Simulation summary

Q: What does r²SCAN+rVV10 give for triclinic Sc₂SiSe₅ (P1̄, no. 2)?
A: The calculated E_gap is 0.83 eV.

Q: What does DFT (r2SCAN) give for monoclinic FeCo₈Ir₃B₄ (Pm, no. 6)?
A: The modulus of elasticity in shear is 103 GPa and the Young modulus is 274 GPa.

Q: What does DFT (r2SCAN) give for the (40-41) surface of R8 Ge (R-3)?
A: The work function Φ is 4.83 eV.
In experiments on Ge (Fd-3m), the work function is 4.62 eV (approximate, photoelectric threshold).

Task: estimate the DFT (r2SCAN) result for TiSi3 (P-1).
Answer: calculated density 3.56 g cm⁻³, formation energy with respect to competing phases 65 meV per atom, cohesion energy 5.02 eV per atom and D(EF) 0.22 per eV per atom